DFT results

When triclinic Ni4PtCo5Fe2 (P-1, no. 2) is calculated with DFT-PBEsol, the electronic DOS in a window of about ±0.4 eV centered on the Fermi energy is 1.083 states/eV per atom, the DOS spin polarization near E_F is -51.59 %, the maximum local spin moment is 2.636 Bohr magnetons and the energy of mixing ΔE_mix (reference states: FePt3Ni2 and FeCo3Ni2, both in space group P-1) is -2.745 meV atom⁻¹.
We ran r2SCAN+SOC on tetragonal Nb2Ta3Hf2C7 (I4mm, no. 107) and found that its electronic DOS in a window of about ±0.4 eV centered on the Fermi energy is 0.287 states/eV per atom.
We ran DFT-PBEsol on the point defect Ga_Cu in L12 CuAu3 (25% Ga substitution) and found that its electronic DOS in a window of about ±0.4 eV centered on the Fermi energy is 0.321 states/eV per atom.
We ran DFT-PBEsol on cubic GaNiMnV (F-43m, no. 216) and found that its electronic DOS in a window of about ±0.4 eV centered on the Fermi energy is 0.997 states/eV per atom and its energy of mixing ΔE_mix (reference states: VMn2Ga and VNi2Ga, both in space group Fm-3m) is 52.02 meV atom⁻¹.
When a neutral H interstitial in RhCo2Pt (P4/mmm) (32-atom cell) is calculated with optPBE-vdW, the electronic DOS in a window of about ±0.4 eV centered on the Fermi energy is 1.355 states/eV per atom, the DOS spin polarization near E_F is -29.64 %, the net spin magnetic moment per cell is 36.57 Bohr magnetons and the maximum local spin moment is 1.813 Bohr magnetons.
We ran DFT (LDA) on a neutral Se-on-As antisite in Sc6As2Te3Se (C2/m) (36-atom cell) and found that its electronic DOS in a window of about ±0.4 eV centered on the Fermi energy is 0.543 states/eV per atom.
We ran BEEF-vdW on Co substituting for Au in Nb3Au2 (I4/mmm) (25% Co) and found that its electronic DOS in a window of about ±0.4 eV centered on the Fermi energy is 0.902 states/eV per atom.
We ran SG4 on Ca2MgZnBi4 (I-4m2) (remark: doubtful) and found that its electronic DOS in a window of about ±0.4 eV centered on the Fermi energy is 0.195 states/eV per atom.
When trigonal SnRh (P-3m1, no. 164) is calculated with DFT (LDA), the electronic DOS in a window of about ±0.4 eV centered on the Fermi energy is 0.422 states/eV per atom.
We ran rMS-RPBEl on the point defect V_Ni (q = 0) (5-fold site) in triclinic Ni2TiHfSi8 (P1, no. 1) (supercell size: 36 atoms) and found that its electronic DOS in a window of about ±0.4 eV centered on the Fermi energy is 0.378 states/eV per atom.
We ran hybrid DFT (HSE06) on the point defect Al_Fe in hexagonal FeMnSi (P-62m, no. 189) (11.1% Al substitution) and found that its electronic DOS in a window of about ±0.4 eV centered on the Fermi energy is 0.273 states/eV per atom, its DOS spin polarization near E_F is -37.29 %, its net spin magnetic moment per cell is 44.07 Bohr magnetons and its maximum local spin moment is 3.516 Bohr magnetons.
When tetragonal PdLiH (P4/mmm, no. 123) is calculated with BEEF-vdW, the electronic DOS in a window of about ±0.4 eV centered on the Fermi energy is 0.144 states/eV per atom.